initially bare TiN(100), then modified (N replaced by O: 8.4 per nm²), recoil ejection of O from the surface, kick along the outward normal to the O atom, which has 5 O-Ti bonds to the surface and lies 0.18 Å below the highest atom, 0.71 nm² cell at 0 K
functional: r²SCAN molecular dynamics
remark: not checked against measurements
outward kinetic energy of escaped oxygen (estimated, 9.712 eV recoil): 0.47 eV
outward kinetic energy of escaped oxygen (estimated, 12.12 eV recoil): 3.01 eV